First-principles data

Task: estimate the PBEsol result for the (100) surface of TaW4 (space group I4/m) (17.8 Å film).
Answer: calculated energy gap 0.00 eV

Task: estimate the HSE06 result for the Co4GaSe8(001) surface (space group No. 216) (5.0 Å film).
Answer: vacuum work function 5.59 eV

Task: estimate the HSE03 result for the Y2Au2Sn(101) surface (space group No. 136) (10.7 Å film).
Answer: calculated energy gap 0.00 eV

Q: What does SevenNet-l3i5 (machine-learned potential) give for Hf2VN3 (space group No. 164)?
A: The average volume per atom is 10.6 A^3/atom.

Task: estimate the HSE06 result for the Ag2CuAl2(010) surface (space group No. 44) (3.8 Å film).
Answer: calculated energy gap 0.00 eV

Q: What does SOGGA11 give for Pd4CoCu3O8 (space group No. 166)?
A: The electronic density of states near the Fermi level (within about 0.4 eV) is 0.737 states/eV per atom, the spin polarization around the Fermi energy is -4.51 % and the largest single-site spin moment (m_max) is 0.299 Bohr magnetons.

Q: What does LDA give for the Sb5Se5S2(100) surface (space group No. 12) (13.1 Å film) (remark: doubtful: it includes the strain energy of another functional's geometry)?
A: The γ_surf is 0.44 J/m^2.

Q: What does BEEF-vdW give for ScAu4 (space group No. 87)?
A: The electronic density of states near the Fermi level (within about 0.4 eV) is 0.310 states/eV per atom.

Q: What does r2SCAN give for the (10-11) surface of Rh4Cu (space group R-3m) (9.2 Å film)?
A: The avg. NN distance rNN is 2.580 Å, the film thickness (nucleus to nucleus) is 8.388 Å and the minimum atomic pair distance r_min is 2.560 Å.

Task: estimate the PBE0 result for Sr5SnS6 (space group No. 12).
Answer: calculated energy gap 3.49 eV

Task: estimate the HSE06 result for the (10-10) surface of NbPdSi (space group P-62m) (9.2 Å film).
Answer: electronic density of states near the Fermi level (within about 0.2 eV) 0.351 states/eV per atom

Q: What does r2SCAN give for a neutral La vacancy (12-fold site) in La2Zn2In3 (space group P21/m) (28-atom cell)?
A: The mean outward displacement of first-shell atoms from the defect site is -0.035 Å and the maximum host-atom displacement is 0.176 Å.

Task: estimate the HSE06 result for the point defect Fe(Ru) in Ru2B3 (space group No. 194) (1 in 16).
Answer: electronic density of states near the Fermi level (within about 0.4 eV) 0.156 states/eV per atom

Q: What does SCAN+rVV10 give for the neutral point defect Ga(Se) (site 3 of 3) in ordered GaSe0.75S0.25 (space group No. 187) (48-atom cell, from the pure elements) (remark: doubtful: it includes the strain energy of another functional's geometry)?
A: The ΔEf is 3.24 eV.

Q: What does SevenNet-l3i5 (machine-learned potential) give for RuPt5 (space group No. 123)?
A: The elastic stiffness c44 is 60.44 GPa, the Poisson's ratio (Hill) is 0.392, the longitudinal sound speed in the polycrystalline material is 4.074 km s⁻¹, the vt (polycrystal) is 1.720 km s⁻¹ and the Debye temperature derived from elastic moduli is 232.3 K.

Task: estimate the PBEsol+D3(BJ) result for Te2As2Se (space group No. 166) (remark: without LO-TO splitting).
Answer: highest-frequency Γ mode without LO–TO splitting 224 1/cm

Q: What does LDA give for an atomically thin sheet of Ni2AsSe2 (space group No. 194) (4 layers)?
A: The vacuum work function is 5.33 eV.

Task: estimate the HISS result for the (100) surface of K2CdGeSe4 (space group I-4) (11.3 Å film).
Answer: calculated minimum direct band gap 2.902 eV

Q: What does SevenNet-0 (machine-learned potential) give for Sr2Ga2TaNbO10 (space group No. 2)?
A: The formation energy is -2.66 eV/atom.

Q: What does HSE06 give for Ga2AlN2P (space group No. 186)?
A: The incompressibility is 143 GPa.

Q: What does r2SCAN+rVV10 give for the point defect F(O) (5-fold site) in Cs3ReO4 (space group No. 44) (1 in 16)?
A: The net μ_spin per cell is 1 Bohr magnetons and the largest single-site spin moment (m_max) is 0.426 Bohr magnetons.

Task: estimate the HSE06 result for the point defect Cl(Se) in Sc5PSe4 (space group No. 87) (1 in 12).
Answer: electronic density of states near the Fermi level (within about 0.4 eV) 0.311 states/eV per atom

Task: estimate the PBEsol+DMFT result for the Ca2FeMoO6(010) surface (space group No. 14) (5.5 Å film).
Answer: largest screened d-shell local moment in the paramagnetic phase 4.666 Bohr magnetons and maximum instantaneous local moment of a d shell 4.701 Bohr magnetons

Q: What does r2SCAN give for the neutral point defect Va(Sb) in La4SbSe2S (space group No. 74) (32-atom cell)?
A: The mean outward displacement of first-shell atoms from the defect site is -0.025 Å and the maximum host-atom displacement is 0.036 Å.

Task: estimate the BEEF-vdW result for the point defect P(Se) (site 2 of 2) in NbSe2 (space group No. 194) (1 in 32) (remark: doubtful: the cells may differ in a second way, such as a distortion that only some of them made, so their differences needn't come from the stated change).
Answer: electronic density of states near the Fermi level (within about 0.4 eV) 0.620 states/eV per atom

Q: What does LDA give for the (10-10) surface of Ag5Cu4 (space group P31m) (4.1 Å film) (remark: doubtful)?
A: The electronic density of states near the Fermi level (within about 0.2 eV) is 0.388 states/eV per atom.

Task: estimate the PBEsol result for Ca2LaRh (space group No. 63).
Answer: Debye temperature derived from elastic moduli 210.8 K

Q: What does r2SCAN give for the neutral point defect Al(Ti) in Hf2Ti2Al3 (space group No. 65) (28-atom cell, from the pure elements)?
A: The ΔEf is 0.71 eV.

Task: estimate the SevenNet-0 (machine-learned potential) result for PtPdNi2 (space group No. 166).
Answer: average volume per atom 13.4 A^3/atom

Task: estimate the r2SCAN+D3(BJ) result for CaLa2RuO6 (space group No. 14).
Answer: largest single-site spin moment (m_max) 1.308 Bohr magnetons

Task: estimate the r2SCAN result for the point defect C(O) (4-fold site) in Zr3GeO8 (space group No. 121) (1 in 16).
Answer: calculated largest gap near EF 1.716 eV and calculated energy of the lowest unoccupied state relative to the highest occupied state 1.716 eV

Q: What does PBEsol give for the point defect Fe(Rh) in CrRh3 (space group No. 221) (1 in 24) (remark: doubtful: two programs disagree under PBEsol)?
A: The energy of substitution is 0.17 eV.